Relaxed structures from a DFT study of a Ga vacancy near the interface of Al2SiO5 on GaN(0001)

They can include metastable forms and reference structures, such as a clean host or a free molecule. Learned potentials proposed many of the starting structures, and made any amorphous part.

A periodic cell (Al60Ga149H8N150O152Si30, charge -1, net moment 2 μB), relaxed in HSE06:
549
Lattice="11.037 11.47 0 -11.92 11.47 0 0.5053 -0.5656 23.5528" pbc="T T T"
N -1.229 7.846 0.041
N 0.991 10.135 0.041
N -8.344 12.408 0.046
N 0.466 1.666 0.068
N 2.686 3.98 0.084
N -3.413 5.551 0.076
N -4.269 8.62 0.065
N 7.262 8.614 0.06
N -10.487 10.138 0.059
N -2.109 10.874 0.075
N 9.387 10.873 0.099
N 3.143 12.388 0.053
N 0.027 13.125 0.065
N 2.259 15.428 0.101
N -3.817 17.024 0.098
N -1.625 19.313 0.086
Ga -3.47 12.195 0.491
Ga 8.026 12.197 0.523
Ga -6.545 12.972 0.509
Ga 4.942 12.96 0.504
Ga 3.192 19.007 0.548
Ga -0.788 3.016 0.649
Ga 1.432 5.375 0.585
Ga -1.597 6.013 0.587
Ga -4.784 6.829 0.626
Ga 0.604 8.306 0.609
Ga -5.647 9.845 0.579
Ga 5.912 9.854 0.614
Ga 2.783 10.548 0.637
Ga -8.669 10.57 0.609
Ga -1.234 14.462 0.65
Ga -4.348 15.208 0.553
Ga 7.132 15.205 0.552
Ga -7.442 15.978 0.596
Ga 4.073 15.983 0.585
Ga 0.987 16.763 0.643
Ga -2.027 17.472 0.636
Ga -2.545 9.073 0.709
Ga -11.807 11.39 0.732
Ga -0.337 11.365 0.715
Ga -9.688 13.688 0.694
Ga 1.8 13.656 0.701
Ga -5.179 18.318 0.658
Ga 0.155 19.803 0.675
Ga -2.961 20.555 0.745
N -3.879 3.743 2.521
N -7.861 7.566 2.545
N -5.637 9.888 2.541
N -3.452 12.162 2.478
N 8.036 12.164 2.5
N -6.524 12.925 2.487
N 4.96 12.918 2.488
N -4.318 15.213 2.521
N -0.785 2.988 2.598
N 1.432 5.315 2.557
N -1.654 6.043 2.56
N -4.756 6.813 2.585
N 0.564 8.333 2.562
N -2.533 9.101 2.632
N 5.871 9.894 2.555
N -8.721 10.627 2.568
N 2.762 10.622 2.576
N -11.819 11.386 2.648
N -0.345 11.377 2.635
N -9.626 13.677 2.619
N 1.852 13.664 2.624
N -1.228 14.448 2.597
N -7.404 15.981 2.551
N 4.072 15.97 2.558
N 0.991 16.766 2.593
N -2.083 17.51 2.588
N -5.178 18.286 2.596
N 0.127 19.807 2.606
N 3.66 7.587 2.656
N -2.962 20.573 2.658
Ga -2.56 2.479 3.177
Ga 2.746 4.027 3.181
Ga -0.318 4.787 3.193
Ga -3.424 5.532 3.175
Ga -6.529 6.291 3.173
Ga 4.933 6.325 3.166
Ga 1.937 7.088 3.186
Ga -1.189 7.818 3.209
Ga -4.319 8.597 3.199
Ga 7.163 8.596 3.228
Ga -7.4 9.346 3.184
Ga 4.088 9.318 3.185
Ga -10.472 10.123 3.247
Ga 1.005 10.098 3.228
Ga -2.127 10.895 3.216
Ga 9.357 10.904 3.238
Ga -5.206 11.665 3.171
Ga 6.28 11.667 3.189
Ga -8.278 12.41 3.199
Ga 3.206 12.393 3.204
Ga -3.01 13.938 3.174
Ga -6.089 14.713 3.164
Ga 5.396 14.701 3.166
Ga 2.314 15.466 3.199
Ga -0.77 16.232 3.222
Ga -3.869 16.997 3.191
Ga 1.447 18.533 3.242
Ga -1.638 19.288 3.246
Ga 0.532 1.714 3.252
Ga 0.088 13.164 3.251
N -2.55 2.47 5.136
N 2.748 3.997 5.148
N -3.428 5.529 5.138
N -6.529 6.293 5.134
N -7.406 9.355 5.149
N -5.198 11.656 5.134
N 6.287 11.663 5.148
N -2.993 13.936 5.133
N -6.082 14.702 5.124
N 5.396 14.704 5.128
N -3.862 16.996 5.149
N 0.542 1.701 5.2
N -0.33 4.765 5.15
N 4.97 6.282 5.154
N 1.863 7.067 5.177
N -1.208 7.835 5.167
N -4.321 8.598 5.155
N 7.165 8.599 5.177
N 4.086 9.38 5.174
N -10.487 10.125 5.194
N 0.992 10.124 5.183
N -2.113 10.894 5.167
N 9.37 10.896 5.183
N -8.287 12.407 5.159
N 3.193 12.41 5.164
N 0.099 13.167 5.198
N 2.306 15.462 5.159
N -0.77 16.229 5.167
N 1.431 18.535 5.187
N -1.645 19.302 5.191
Ga 0.1 -0.082 5.833
Ga 2.315 2.223 5.804
Ga -0.785 2.99 5.78
Ga -3.876 3.743 5.763
Ga 4.515 4.517 5.769
Ga 1.437 5.287 5.781
Ga -1.653 6.043 5.762
Ga -4.765 6.803 5.761
Ga 6.713 6.8 5.776
Ga -7.83 7.571 5.796
Ga 3.648 7.574 5.757
Ga 0.563 8.339 5.815
Ga -2.548 9.1 5.783
Ga 8.93 9.104 5.804
Ga -5.646 9.87 5.784
Ga 5.834 9.875 5.803
Ga -8.72 10.626 5.82
Ga 2.759 10.622 5.822
Ga -0.342 11.377 5.822
Ga -3.434 12.161 5.789
Ga 8.047 12.169 5.799
Ga -6.525 12.931 5.776
Ga 4.953 12.929 5.784
Ga 1.872 13.681 5.811
Ga -1.23 14.446 5.786
Ga -4.32 15.21 5.764
Ga 4.074 15.983 5.771
Ga 0.996 16.743 5.797
Ga -2.096 17.507 5.781
Ga 0.12 19.816 5.832
N -0.781 2.983 7.735
N -3.877 3.737 7.72
N 4.504 4.511 7.727
N 1.437 5.277 7.738
N -1.646 6.042 7.712
N -4.773 6.8 7.715
N 6.712 6.802 7.73
N -7.832 7.566 7.743
N 3.648 7.568 7.73
N -2.548 9.097 7.742
N -5.652 9.872 7.74
N -3.423 12.16 7.741
N 8.058 12.164 7.75
N -6.537 12.935 7.726
N 4.942 12.936 7.733
N -1.222 14.449 7.738
N -4.318 15.205 7.721
N 4.063 15.985 7.726
N 0.997 16.747 7.745
N -2.085 17.51 7.725
N 0.091 -0.09 7.798
N 2.307 2.209 7.779
N 0.567 8.363 7.777
N 8.935 9.099 7.758
N 5.834 9.876 7.759
N -8.73 10.62 7.786
N 2.746 10.622 7.792
N -0.353 11.377 7.792
N 1.865 13.678 7.783
N 0.129 19.832 7.785
Ga -0.323 4.766 8.347
Ga -3.424 5.539 8.299
Ga -5.204 11.669 8.339
Ga 6.277 11.671 8.35
Ga -3.867 17.006 8.307
Ga 0.525 1.704 8.388
Ga -2.539 2.481 8.371
Ga 2.753 4.011 8.385
Ga -6.532 6.284 8.396
Ga 4.942 6.287 8.388
Ga 1.895 7.063 8.373
Ga -1.201 7.827 8.352
Ga -4.323 8.583 8.352
Ga 7.157 8.585 8.367
Ga -7.407 9.331 8.421
Ga 4.07 9.327 8.418
Ga -2.128 10.869 8.415
Ga 9.351 10.874 8.425
Ga -8.279 12.398 8.404
Ga 3.199 12.395 8.411
Ga 0.083 13.168 8.389
Ga -2.984 13.946 8.369
Ga -6.098 14.722 8.358
Ga 5.383 14.722 8.36
Ga 2.313 15.477 8.39
Ga -0.766 16.23 8.355
Ga 1.45 18.531 8.388
Ga -1.644 19.297 8.364
Ga -10.487 10.143 8.471
Ga 0.99 10.138 8.467
N -3.404 5.55 10.227
N -3.845 17.017 10.234
N -2.528 2.496 10.334
N -0.311 4.758 10.302
N 1.896 7.056 10.313
N -1.17 7.814 10.293
N -4.337 8.57 10.294
N 7.144 8.571 10.309
N -5.21 11.699 10.264
N 6.271 11.702 10.274
N -2.969 13.963 10.331
N -6.105 14.737 10.307
N 5.373 14.739 10.308
N -0.751 16.225 10.307
N 1.453 18.526 10.321
N -1.613 19.283 10.301
N 0.504 1.696 10.355
N 2.739 4.007 10.357
N -6.54 6.26 10.357
N 4.939 6.26 10.354
N -7.409 9.3 10.375
N 4.071 9.3 10.379
N -2.17 10.86 10.398
N 9.309 10.864 10.405
N -8.281 12.389 10.376
N 3.197 12.388 10.383
N 0.063 13.164 10.355
N 2.299 15.476 10.361
N -10.503 10.174 10.486
N 0.977 10.172 10.487
Ga -3.879 3.798 10.847
Ga -1.647 6.042 10.843
Ga -4.322 15.264 10.848
Ga -2.089 17.51 10.847
Ga 2.287 2.208 10.881
Ga 1.432 5.305 10.95
Ga -4.759 6.779 10.881
Ga 6.717 6.777 10.882
Ga 0.583 8.322 10.938
Ga -5.635 9.886 10.89
Ga 5.843 9.887 10.899
Ga -6.517 12.94 10.931
Ga 4.961 12.941 10.935
Ga 1.846 13.676 10.886
Ga 0.139 19.795 10.942
Ga -0.776 3.011 10.97
Ga 4.497 4.509 11.037
Ga -2.568 9.019 10.989
Ga 8.911 9.023 11
Ga -0.435 11.408 11.04
Ga 11.042 11.413 11.045
Ga -3.481 12.188 10.952
Ga 7.998 12.191 10.963
Ga -1.219 14.476 10.973
Ga 4.057 15.978 11.041
Ga 0.991 16.772 10.956
Ga -7.842 7.524 11.105
Ga 3.636 7.521 11.103
Ga -8.664 10.595 11.104
Ga 2.815 10.591 11.111
H -2.461 8.651 12.474
H -2.882 20.144 12.488
O -5.488 10.343 12.604
O 6.002 10.347 12.613
O 2.23 2.095 12.743
O -3.909 3.834 12.695
O -1.686 5.673 12.69
O -4.63 6.409 12.668
O 1.787 13.563 12.749
O -4.347 15.3 12.697
O -2.127 17.141 12.692
O -5.074 17.874 12.669
O 0.958 8.18 12.753
O -3.581 12.559 12.822
O 7.899 12.564 12.834
O -6.468 13.296 12.792
O 5.007 13.296 12.796
O 0.503 19.651 12.754
O -0.402 0.385 12.9
O -0.375 3.163 12.879
O 4.153 4.163 12.913
O 1.179 5.455 12.854
O 3.556 7.071 12.882
O -8.195 10.443 12.874
O 3.285 10.446 12.885
O -0.841 11.852 12.893
O -0.815 14.629 12.882
O 3.713 15.633 12.913
O 0.738 16.925 12.857
O 3.111 18.547 12.882
Al -4.813 13.736 13.408
Al 6.663 13.741 13.41
Al 0.612 1.782 13.509
Al -0.343 4.836 13.483
Al -3.283 5.433 13.495
Al 0.17 13.247 13.515
Al -0.784 16.303 13.483
Al -3.726 16.901 13.495
Al -8.058 13.714 13.597
Al 3.418 13.708 13.605
Al 2.146 6.653 13.783
Al 1.706 18.123 13.787
Al -2.424 11.658 13.871
Al 9.055 11.668 13.892
O -3.345 10.096 13.983
O 8.137 10.102 14.01
Si -5.029 10.078 14.084
Si 6.45 10.079 14.096
Si 0.547 8.811 14.182
Si 0.104 20.287 14.183
Al -5.12 7.041 14.272
Al 6.357 7.04 14.271
Si 4.27 4.767 14.443
O -10.149 10.199 14.44
Si -8.616 10.798 14.369
Si 2.863 10.795 14.382
Si 3.832 16.233 14.443
O -0.99 8.888 14.456
O 1.332 10.191 14.452
O -1.43 20.353 14.483
O -3.348 7.04 14.608
O -5.528 8.646 14.61
O 5.95 8.644 14.613
O -8.466 12.365 14.633
O 3.006 12.363 14.646
O -3.79 18.508 14.605
O 5.553 5.603 14.831
Al -2.647 8.642 14.833
Al 8.829 8.638 14.845
O 5.114 17.073 14.828
O -2.72 4.486 14.867
O -3.16 15.955 14.868
O 2.949 5.515 15.103
O 1.143 7.526 15.075
O -4.812 13.869 15.08
O 6.646 13.877 15.08
O -7.834 14.723 15.13
O 3.641 14.723 15.133
O 2.509 16.982 15.097
O 0.709 19.005 15.075
O 0.78 1.711 15.181
O -5.444 11.178 15.156
O 6.03 11.174 15.171
O 0.336 13.172 15.188
O -0.285 5.243 15.262
O -0.725 16.716 15.26
O -2.208 12.224 15.45
O 9.269 12.23 15.474
O -7.929 10.28 15.825
O 3.548 10.28 15.844
Si -1.713 4.75 16.023
Si -2.153 16.226 16.022
Al 0.102 6.743 16.443
O 8.606 9.23 16.416
O -2.863 9.276 16.388
Al -0.34 18.223 16.434
Al 1.062 0.813 16.564
Al -6.31 11.092 16.641
Al 0.63 12.283 16.574
Si -5.249 13.902 16.574
Si 6.213 13.895 16.576
Al 5.165 11.091 16.657
Al -8.301 13.873 16.739
Al 3.176 13.87 16.748
O -1.371 3.35 16.82
O -6.615 12.986 16.833
O 4.846 12.981 16.835
O -1.815 14.836 16.837
O 1.777 3.507 16.95
O -10.704 10.57 16.873
O 0.781 10.57 16.891
O -2.222 17.58 16.949
Al 2.777 5.046 16.975
O -1.778 6.094 16.962
Al -2.434 12.809 17.004
Al 9.037 12.851 17.021
O 1.332 14.974 16.954
Al 2.34 16.511 16.965
O 6.146 15.342 17.229
O -5.325 15.351 17.221
O -9.231 12.445 17.287
O 2.248 12.444 17.308
O 1.46 6.177 17.443
O -0.322 8.151 17.382
Al -8.823 10.633 17.375
Al 2.655 10.624 17.398
O 1.027 17.65 17.414
O -0.753 19.618 17.4
O -4.142 13.082 17.528
O 7.305 13.051 17.515
Al 0.235 3.223 17.671
O 4.002 3.877 17.749
O 3.876 6.592 17.728
O 6.709 6.775 17.734
Al -0.212 14.702 17.675
O 3.451 18.072 17.694
O -4.764 6.749 17.756
Si -3.339 9.697 17.813
Si 8.144 9.697 17.834
O -4.949 10.132 17.757
O 6.531 10.124 17.777
O 3.557 15.35 17.753
O -0.168 1.375 17.864
O -0.62 12.85 17.867
Si 0.393 9.41 17.976
Si -0.042 20.891 17.972
O -9.449 9.049 18.189
O 2.018 9.032 18.211
O -7.271 10.797 18.197
O 4.211 10.788 18.218
O -2.562 11.19 18.229
O 8.921 11.181 18.236
Al -3.487 18.2 18.224
Al -3.041 6.705 18.251
Si -6.159 6.889 18.53
Si 5.321 6.888 18.524
Al 2.397 7.298 18.515
Al 1.976 18.789 18.451
Al -6.367 15.532 18.595
Al 5.111 15.546 18.605
O -3.033 8.434 18.779
O 8.451 8.436 18.814
O -0.172 4.06 19.122
O -0.607 15.56 19.128
Al 5.44 10.044 19.229
Al -6.044 10.06 19.213
O -0.249 10.186 19.198
Al 10.303 11.622 19.249
O -0.67 21.673 19.199
O -2.649 5.269 19.274
O -6.509 8.303 19.258
O 4.968 8.287 19.276
Al -1.175 11.612 19.251
O -3.076 16.779 19.266
O -2.312 2.502 19.37
Al -4.387 13.19 19.389
Al 7.096 13.188 19.387
O 5.403 5.569 19.545
O -2.765 14.013 19.467
O -5.721 14.281 19.646
O 5.752 14.279 19.647
O 4.92 17.05 19.561
Si -1.711 4.042 19.651
Si -2.147 15.554 19.654
O 6.644 11.543 19.989
O -4.877 11.551 19.957
O 1.625 18.413 20.05
O 2.069 6.95 20.128
O -0.797 0.876 20.91
O -1.231 12.37 20.896
O -6.162 10.027 21.082
O 5.373 9.986 21.091
O 1.419 2.562 21.312
O -1.369 3.719 21.266
O 2.299 4.732 21.284
O -0.021 5.924 21.31
O -2.142 7.417 21.289
O 6.398 7.488 21.328
O -3.483 9.885 21.342
O -10.178 11.092 21.32
O 1.287 11.064 21.303
O -4.261 13.413 21.348
O 7.233 13.458 21.333
O 0.983 14.025 21.327
O -1.772 15.281 21.281
O 1.884 16.186 21.331
O -2.512 18.759 21.323
O -5.162 7.51 21.369
O -8.568 9.026 21.379
O 2.957 9.045 21.381
O 8.059 9.852 21.36
O -7.31 14.134 21.418
O 4.167 14.073 21.423
Al -5.831 5.879 21.523
Al 5.723 5.865 21.455
O 4.12 6.649 21.529
Al 4.621 8.39 21.549
O 0.256 8.597 21.451
Si -4.767 10.823 21.481
Si 6.763 10.782 21.49
Al -2.482 13.61 21.528
Si -5.674 14.4 21.525
Si 5.797 14.402 21.515
O -5.163 15.93 21.486
O 6.225 15.95 21.508
O -0.124 17.498 21.503
Si 1.955 17.819 21.507
O 3.59 18.149 21.519
O -0.211 20.117 21.473
Al -2.041 2.095 21.57
Al 0.435 4.25 21.579
Si 2.504 6.348 21.559
Al -6.887 8.437 21.559
Al 0.033 15.691 21.61
Al 7.954 8.136 21.711
Al -3.596 8.178 21.727
Al 0.834 0.994 21.764
Al 3.034 3.229 21.792
Si -0.65 7.286 21.823
Si -9.964 9.591 21.839
Si 1.526 9.555 21.819
Al 0.397 12.441 21.761
Al 2.613 14.666 21.81
Si -1.032 18.782 21.886
H -2.948 4.995 22.61
H -1.592 10.225 22.612
H 9.891 10.233 22.635
H -7.89 11.84 22.58
H 3.591 11.809 22.588
H -3.357 16.48 22.633
N 2.115 6.491 23.231
N -4.765 11.135 23.261
N 6.753 11.135 23.26
N 5.671 5.568 23.407
N 4.706 8.925 23.441
N -2.456 13.405 23.428
N -5.606 14.161 23.422
N 5.876 14.155 23.42
N 1.872 17.989 23.389
N -2.016 1.92 23.455
N 0.204 4.161 23.515
N -6.01 5.718 23.544
N -6.865 8.747 23.516
N -0.219 15.633 23.535
